First-principles data

According to DFT-PBEsol, diffusion of the Zr$_\text{Mo}$-Vac$_\text{Mo}$ complex in bcc molybdenum (path: the lowest for long-range travel) (remark: this method missed its lab check) has a migration volume (positive if pressure raises the barrier) of -0.1 Å³, a slope of the migration barrier with tensile biaxial strain in the (110) plane (minimum over orientations) of -42 meV/%, a slope of the migration barrier with tensile biaxial strain in the (110) plane (maximum over orientations) of 58 meV/%, a slope of the migration barrier with tensile strain under uniaxial stress along [100] (minimum over orientations) of -4 meV/% and a slope of the migration barrier with tensile strain under uniaxial stress along [100] (maximum over orientations) of 9 meV/%.
At the DFT-PBEsol level, F migration by the interstitial mechanism in Pt [Fm-3m] (path: the lowest for long-range travel) (remark: this method missed its lab check) shows a migration volume (positive if pressure raises the barrier) of 0.3 Å³, a slope of the migration barrier with tensile biaxial strain in the (111) plane (minimum over orientations) of -98 meV/%, a slope of the migration barrier with tensile biaxial strain in the (111) plane (maximum over orientations) of 89 meV/%, a slope of the migration barrier with tensile strain under uniaxial stress along [100] (minimum over orientations) of -9 meV/% and a slope of the migration barrier with tensile strain under uniaxial stress along [100] (maximum over orientations) of 14 meV/%.
At the DFT-r2SCAN level, diffusion of the Ag$_\text{Al}$-Vac$_\text{Al}$ complex in face-centered cubic aluminum (path: the lowest for long-range travel) (remark: the same calculation in PBEsol missed its lab check) shows a migration volume (positive if pressure raises the barrier) of 3.8 Å³, a slope of the migration barrier with tensile biaxial strain in the (111) plane (minimum over orientations) of -28 meV/%, a slope of the migration barrier with tensile biaxial strain in the (111) plane (maximum over orientations) of -22 meV/%, a slope of the migration barrier with tensile strain under uniaxial stress along [100] (minimum over orientations) of -52 meV/% and a slope of the migration barrier with tensile strain under uniaxial stress along [100] (maximum over orientations) of 15 meV/%.
At the DFT-PBEsol level, Fe migration by the interstitial mechanism in β-Ga2O3 [C2/m] (path: the lowest for long-range travel along one line, charge +2) (remark: a rival form or path lies close; not checked against measurements) shows a migration volume (positive if pressure raises the barrier) of -3.0 Å³.
According to DFT-HSE06, gallium interstitial migration in α-alumina (path: the lowest for long-range travel, charge +3) (remark: a rival form or path lies close; not checked against measurements) has a migration volume (positive if pressure raises the barrier) of 6.8 Å³, a slope of the migration barrier with tensile biaxial strain in the (001) plane of 59 meV/%, a slope of the migration barrier with tensile strain under uniaxial stress along [100] (minimum over orientations) of -15 meV/% and a slope of the migration barrier with tensile strain under uniaxial stress along [100] (maximum over orientations) of 62 meV/%.
According to RPBE, hydrogen interstitial migration in C54 titanium disilicide (path: the lowest for long-range travel along one line) (remark: a rival form or path lies close; not checked against measurements) has a migration volume (positive if pressure raises the barrier) of 1.0 Å³, a slope of the migration barrier with tensile biaxial strain in the (001) plane of -32 meV/% and a slope of the migration barrier with tensile strain under uniaxial stress along [100] of -25 meV/%.
At the DFT-HSE06 level, S migration by the interstitial mechanism in bixbyite In2O3 [Ia-3] (path: the lowest for long-range travel, charge +2) (remark: a rival form or path lies close; not checked against measurements) shows a migration volume (positive if pressure raises the barrier) of -0.4 Å³, a slope of the migration barrier with tensile biaxial strain in the (001) plane (minimum over orientations) of -63 meV/%, a slope of the migration barrier with tensile biaxial strain in the (001) plane (maximum over orientations) of 140 meV/%, a slope of the migration barrier with tensile strain under uniaxial stress along [110] (minimum over orientations) of -110 meV/% and a slope of the migration barrier with tensile strain under uniaxial stress along [110] (maximum over orientations) of 88 meV/%.
At the DFT-r2SCAN level, diffusion of the Ni$_\text{Ru}$-Vac$_\text{Ru}$ complex in hcp ruthenium [#194] (path: the lowest for long-range travel) (remark: a rival form or path lies close; the same calculation in PBEsol missed its lab check) shows a migration volume (positive if pressure raises the barrier) of 2.1 Å³, a slope of the migration barrier with tensile biaxial strain in the (001) plane of -42 meV/%, a slope of the migration barrier with tensile strain under uniaxial stress along [100] (minimum over orientations) of -41 meV/% and a slope of the migration barrier with tensile strain under uniaxial stress along [100] (maximum over orientations) of 33 meV/%.
At the DFT-r2SCAN level, Ag migration by the interstitial mechanism in 4H-SiC [P63mc] (path: the lowest for long-range travel within one plane, charge +1) (remark: a rival form or path lies close; not checked against measurements) shows a migration volume (positive if pressure raises the barrier) of 1.6 Å³, a slope of the migration barrier with tensile biaxial strain in the (001) plane of 62 meV/%, a slope of the migration barrier with tensile strain under uniaxial stress along [100] (minimum over orientations) of 13 meV/% and a slope of the migration barrier with tensile strain under uniaxial stress along [100] (maximum over orientations) of 49 meV/%.
According to RPBE, diffusion of the Ta$_\text{Rh}$-Vac$_\text{Rh}$ complex in fcc rhodium (path: the lowest for long-range travel) (remark: a rival form or path lies close; the same calculation in PBEsol missed its lab check) has a migration volume (positive if pressure raises the barrier) of 3.1 Å³, a slope of the migration barrier with tensile biaxial strain in the (111) plane (minimum over orientations) of -89 meV/%, a slope of the migration barrier with tensile biaxial strain in the (111) plane (maximum over orientations) of -50 meV/%, a slope of the migration barrier with tensile strain under uniaxial stress along [100] (minimum over orientations) of -122 meV/% and a slope of the migration barrier with tensile strain under uniaxial stress along [100] (maximum over orientations) of 45 meV/%.
At the DFT-PBEsol level, silicon interstitial migration in wurtzite aluminum nitride [#186] (path: the lowest for long-range travel within one plane, charge +4) (remark: depends on the cell's size; a rival form or path lies close; not checked against measurements) shows a migration volume (positive if pressure raises the barrier) of 7.9 Å³, a slope of the migration barrier with tensile biaxial strain in the (001) plane of -55 meV/%, a slope of the migration barrier with tensile strain under uniaxial stress along [100] (minimum over orientations) of -21 meV/% and a slope of the migration barrier with tensile strain under uniaxial stress along [100] (maximum over orientations) of -16 meV/%.
At the DFT-r2SCAN level, diffusion of the Si$_\text{Sn}$-Vac$_\text{Sn}$ complex in cassiterite (tin dioxide) (path: the lowest for long-range travel along one line, charge -4) (remark: a rival form or path lies close; not checked against measurements) shows a migration volume (positive if pressure raises the barrier) of 3.7 Å³, a slope of the migration barrier with tensile biaxial strain in the (001) plane of -220 meV/%, a slope of the migration barrier with tensile strain under uniaxial stress along [100] (minimum over orientations) of -47 meV/% and a slope of the migration barrier with tensile strain under uniaxial stress along [100] (maximum over orientations) of -41 meV/%.
At the DD-r2SCAN level, diffusion of the F$_\text{O}$-Vac$_\text{O}$ complex in tetragonal germanium dioxide (path: the lowest for long-range travel, charge +1) (remark: a rival form or path lies close; not checked against measurements) shows a migration volume (positive if pressure raises the barrier) of 13.7 Å³, a slope of the migration barrier with tensile biaxial strain in the (001) plane of -417 meV/% and a slope of the migration barrier with tensile strain under uniaxial stress along [100] of -109 meV/%.
At the DFT-HSE06 level, iron interstitial migration in carbon (C) [#227] (path: the lowest for long-range travel, charge 0) (remark: a rival form or path lies close; the same calculation in r2SCAN missed its lab check) shows a migration volume (positive if pressure raises the barrier) of 1.7 Å³, a slope of the migration barrier with tensile biaxial strain in the (001) plane of -88 meV/%, a slope of the migration barrier with tensile strain under uniaxial stress along [110] (minimum over orientations) of -185 meV/% and a slope of the migration barrier with tensile strain under uniaxial stress along [110] (maximum over orientations) of 98 meV/%.
At the DFT-PBEsol level, diffusion of the Ag$_\text{Co}$-Vac$_\text{Co}$ complex in alpha-cobalt (path: the lowest for long-range travel within one plane) (remark: a rival form or path lies close; the same calculation in RPBE missed its lab check) shows a migration volume (positive if pressure raises the barrier) of 1.7 Å³, a slope of the migration barrier with tensile biaxial strain in the (001) plane of -21 meV/%, a slope of the migration barrier with tensile strain under uniaxial stress along [100] (minimum over orientations) of -35 meV/% and a slope of the migration barrier with tensile strain under uniaxial stress along [100] (maximum over orientations) of 52 meV/%.
At the DFT-r2SCAN level, diffusion of the Nb$_\text{Cu}$-Vac$_\text{Cu}$ complex in copper (Cu) [#225] (path: the lowest for long-range travel) (remark: a rival form or path lies close; the same calculation in PBEsol missed its lab check) shows a migration volume (positive if pressure raises the barrier) of 2.3 Å³, a slope of the migration barrier with tensile biaxial strain in the (111) plane (minimum over orientations) of -43 meV/%, a slope of the migration barrier with tensile biaxial strain in the (111) plane (maximum over orientations) of -17 meV/%, a slope of the migration barrier with tensile strain under uniaxial stress along [100] (minimum over orientations) of -65 meV/% and a slope of the migration barrier with tensile strain under uniaxial stress along [100] (maximum over orientations) of 42 meV/%.
At the DFT-r2SCAN level, diffusion of the W$_\text{Au}$-Vac$_\text{Au}$ complex in face-centered cubic gold (path: the lowest for long-range travel) (remark: the same calculation in PBEsol missed its lab check) shows a migration volume (positive if pressure raises the barrier) of 4.5 Å³, a slope of the migration barrier with tensile biaxial strain in the (111) plane (minimum over orientations) of -31 meV/%, a slope of the migration barrier with tensile biaxial strain in the (111) plane (maximum over orientations) of -16 meV/%, a slope of the migration barrier with tensile strain under uniaxial stress along [100] (minimum over orientations) of -70 meV/% and a slope of the migration barrier with tensile strain under uniaxial stress along [100] (maximum over orientations) of 31 meV/%.
According to DFT-PBEsol, silver interstitial migration in monoclinic hafnium oxide [#14] (path: the lowest for long-range travel within one plane, charge +2) (remark: a rival form or path lies close; not checked against measurements) has a migration volume (positive if pressure raises the barrier) of 5.0 Å³.
According to DFT-HSE06, chromium interstitial migration in ordered Hf$_{0.5}$Zr$_{0.5}$O$_2$ [#7] (an ordered alloy, path: the lowest for long-range travel along one line, charge 0) (remark: a change of spin could lower the barrier; a rival form or path lies close; not checked against measurements) has a migration volume (positive if pressure raises the barrier) of 7.2 Å³.
According to DFT-HSE06, Al migration by the interstitial mechanism in alpha-quartz SiO2 [P3221] (path: the lowest for long-range travel along one line, charge +3) (remark: a rival form or path lies close; not checked against measurements) has a migration volume (positive if pressure raises the barrier) of -9.0 Å³, a slope of the migration barrier with tensile biaxial strain in the (001) plane of -1 meV/%, a slope of the migration barrier with tensile strain under uniaxial stress along [100] (minimum over orientations) of -15 meV/% and a slope of the migration barrier with tensile strain under uniaxial stress along [100] (maximum over orientations) of 18 meV/%.
According to DFT-r2SCAN, Al migration by the vacancy mechanism in cubic Y2O3 [Ia-3] (path: the lowest for long-range travel, on Y's site, paired with a vacancy of Y, charge -3) (remark: a rival form or path lies close; not checked against measurements) has a migration volume (positive if pressure raises the barrier) of 6.6 Å³, a slope of the migration barrier with tensile biaxial strain in the (001) plane (minimum over orientations) of -145 meV/%, a slope of the migration barrier with tensile biaxial strain in the (001) plane (maximum over orientations) of 74 meV/%, a slope of the migration barrier with tensile strain under uniaxial stress along [110] (minimum over orientations) of -83 meV/% and a slope of the migration barrier with tensile strain under uniaxial stress along [110] (maximum over orientations) of 140 meV/%.
At the DFT-PBEsol level, diffusion of the Ge$_\text{Ir}$-Vac$_\text{Ir}$ complex in fcc iridium [#225] (path: the lowest for long-range travel) (remark: this method missed its lab check) shows a migration volume (positive if pressure raises the barrier) of 2.5 Å³, a slope of the migration barrier with tensile biaxial strain in the (111) plane (minimum over orientations) of -161 meV/%, a slope of the migration barrier with tensile biaxial strain in the (111) plane (maximum over orientations) of -24 meV/%, a slope of the migration barrier with tensile strain under uniaxial stress along [100] (minimum over orientations) of -124 meV/% and a slope of the migration barrier with tensile strain under uniaxial stress along [100] (maximum over orientations) of 22 meV/%.
At the DFT-HSE06 level, zinc interstitial migration in diamond-cubic germanium (path: the lowest for long-range travel, charge +2) (remark: the same calculation in r2SCAN missed its lab check) shows a migration volume (positive if pressure raises the barrier) of 4.0 Å³, a slope of the migration barrier with tensile biaxial strain in the (001) plane of -24 meV/%, a slope of the migration barrier with tensile strain under uniaxial stress along [110] (minimum over orientations) of -17 meV/% and a slope of the migration barrier with tensile strain under uniaxial stress along [110] (maximum over orientations) of -7 meV/%.
At the DFT-HSE06 level, lithium interstitial migration in zinc-blende indium phosphide (path: the lowest for long-range travel, charge +1) (remark: the same calculation in r2SCAN missed its lab check) shows a migration volume (positive if pressure raises the barrier) of 1.2 Å³, a slope of the migration barrier with tensile biaxial strain in the (001) plane of -5 meV/%, a slope of the migration barrier with tensile strain under uniaxial stress along [110] (minimum over orientations) of -8 meV/% and a slope of the migration barrier with tensile strain under uniaxial stress along [110] (maximum over orientations) of 4 meV/%.
According to DFT-PBEsol, diffusion of the Fe$_\text{La}$-Vac$_\text{La}$ complex in hexagonal lanthanum oxide [#164] (path: the lowest for long-range travel within one plane, charge -3) (remark: a rival form or path lies close; not checked against measurements) has a migration volume (positive if pressure raises the barrier) of 6.5 Å³.
According to DFT-PBEsol, diffusion of the Ge$_\text{Ga}$-Vac$_\text{Ga}$ complex in wurtzite gallium nitride [#186] (path: the lowest for long-range travel within one plane, charge -2) (remark: a rival form or path lies close; not checked against measurements) has a migration volume (positive if pressure raises the barrier) of -3.9 Å³, a slope of the migration barrier with tensile biaxial strain in the (001) plane of 77 meV/%, a slope of the migration barrier with tensile strain under uniaxial stress along [100] (minimum over orientations) of -24 meV/% and a slope of the migration barrier with tensile strain under uniaxial stress along [100] (maximum over orientations) of 126 meV/%.
At the DFT-r2SCAN level, hydrogen interstitial migration in anatase titanium dioxide [#141] (path: the lowest for long-range travel within one plane, charge +1) (remark: a rival form or path lies close; not checked against measurements) shows a migration volume (positive if pressure raises the barrier) of 0.7 Å³, a slope of the migration barrier with tensile biaxial strain in the (001) plane of -34 meV/%, a slope of the migration barrier with tensile strain under uniaxial stress along [100] (minimum over orientations) of -32 meV/% and a slope of the migration barrier with tensile strain under uniaxial stress along [100] (maximum over orientations) of 5 meV/%.
At the DFT-HSE06 level, ruthenium interstitial migration in zinc-blende boron nitride (path: the lowest for long-range travel, charge +1) (remark: a rival form or path lies close; not checked against measurements) shows a migration volume (positive if pressure raises the barrier) of -1.0 Å³, a slope of the migration barrier with tensile biaxial strain in the (001) plane (minimum over orientations) of -1 meV/%, a slope of the migration barrier with tensile biaxial strain in the (001) plane (maximum over orientations) of 103 meV/%, a slope of the migration barrier with tensile strain under uniaxial stress along [110] (minimum over orientations) of -145 meV/% and a slope of the migration barrier with tensile strain under uniaxial stress along [110] (maximum over orientations) of 162 meV/%.
At the DFT-HSE06 level, molybdenum interstitial migration in diamond cubic silicon [#227] (path: the lowest for long-range travel, charge 0) (remark: a change of spin could lower the barrier; the same calculation in r2SCAN missed its lab check) shows a migration volume (positive if pressure raises the barrier) of 15.0 Å³, a slope of the migration barrier with tensile biaxial strain in the (001) plane (minimum over orientations) of -128 meV/%, a slope of the migration barrier with tensile biaxial strain in the (001) plane (maximum over orientations) of -90 meV/%, a slope of the migration barrier with tensile strain under uniaxial stress along [110] (minimum over orientations) of -71 meV/% and a slope of the migration barrier with tensile strain under uniaxial stress along [110] (maximum over orientations) of -15 meV/%.
At the DFT-HSE06 level, N migration by the interstitial mechanism in InGaZnO4 [P2/m] (with its cations ordered, path: the lowest for long-range travel along one line, charge -1) (remark: a rival form or path lies close; not checked against measurements) shows a migration volume (positive if pressure raises the barrier) of -0.1 Å³, a slope of the migration barrier with tensile biaxial strain in the (001) plane of 86 meV/% and a slope of the migration barrier with tensile strain under uniaxial stress along [100] of 21 meV/%.
At the DFT-r2SCAN level, H migration by the interstitial mechanism in α-Ti [P63/mmc] (path: the lowest for long-range travel) (remark: a rival form or path lies close; the same calculation in PBEsol missed its lab check) shows a migration volume (positive if pressure raises the barrier) of 2.1 Å³, a slope of the migration barrier with tensile biaxial strain in the (001) plane of -10 meV/%, a slope of the migration barrier with tensile strain under uniaxial stress along [100] (minimum over orientations) of -11 meV/% and a slope of the migration barrier with tensile strain under uniaxial stress along [100] (maximum over orientations) of 12 meV/%.
At the DFT-r2SCAN level, hydrogen interstitial migration in zinc-blende gallium arsenide [#216] (path: the lowest for long-range travel, charge -1) (remark: this method missed its lab check) shows a migration volume (positive if pressure raises the barrier) of 0.2 Å³, a slope of the migration barrier with tensile biaxial strain in the (001) plane (minimum over orientations) of -118 meV/%, a slope of the migration barrier with tensile biaxial strain in the (001) plane (maximum over orientations) of 57 meV/%, a slope of the migration barrier with tensile strain under uniaxial stress along [110] (minimum over orientations) of -137 meV/% and a slope of the migration barrier with tensile strain under uniaxial stress along [110] (maximum over orientations) of 28 meV/%.